{"formula": "tetragonal VAg2KO4", "sg": "I-42m", "xc": "TASK", "CBM effective mass [m_0]": 1.20}
{"formula": "monoclinic V2Ca2SrO8", "sg": "C2/m", "xc": "HSE06", "CBM effective mass [m_0]": 1.85}
{"formula": "trigonal AlInPSb", "sg": "P3m1", "xc": "r²SCAN", "CBM effective mass [m_0]": 0.10}
{"formula": "CoI3", "sg": "R-3", "case": "sheet, 1 layer", "xc": "r²SCAN", "remark": "doubtful", "CBM effective mass [m_0]": 7.08}
{"formula": "tetragonal BiGaPd2Ti2", "sg": "I-42d", "xc": "TASK", "CBM effective mass [m_0]": 1.00}
{"formula": "triclinic Sn4K2Se5S3", "sg": "P1", "xc": "r²SCAN", "CBM effective mass [m_0]": 0.64}
{"formula": "tetragonal Ga4InAs5", "sg": "I-4m2", "xc": "r²SCAN", "CBM effective mass [m_0]": 0.04}
{"formula": "GaNbO4", "sg": "P2/c", "xc": "HISS+SOC", "CBM effective mass [m_0]": 0.96}
{"formula": "Sr4SbAsBr2", "sg": "I-4m2", "xc": "r²SCAN", "CBM effective mass [m_0]": 0.40}
{"formula": "LiSrP", "sg": "Pnma", "xc": "WC", "CBM effective mass [m_0]": 0.48}
{"formula": "orthorhombic Nb3Sc6Li2NaN12", "sg": "Fmm2", "xc": "r²SCAN", "CBM effective mass [m_0]": 0.53}
{"formula": "monoclinic Ga2Cs2AsPO", "sg": "Cm", "xc": "WC", "CBM effective mass [m_0]": 0.29}
{"formula": "GaIn3P3As", "sg": "Pm", "xc": "GGA-PBEsol", "remark": "doubtful: the gap is so narrow that the bands may be inverted", "CBM effective mass [m_0]": 0.03}
{"formula": "tetragonal Pb3MgS2SeTe", "sg": "I4mm", "xc": "GGA-PBEsol", "CBM effective mass [m_0]": 0.20}
{"formula": "triclinic AuK2I2Br3", "sg": "P1", "xc": "r²SCAN", "remark": "doubtful", "CBM effective mass [m_0]": 0.21}
{"formula": "MgSb2F8", "sg": "C2/m", "case": "sheet, 1 layer", "xc": "HSE06+D3", "CBM effective mass [m_0]": 2.45}